Simulation summary

DFT-PBEsol run on 2H-WSe2, (V_{W} + P_{Se}) complex, 2H phase, experimental lattice parameters, -1 charge state, Cs symmetry (remark: the ground state's spin is unsure) finished: bond length P-Se (at the defect) = 2.321 Å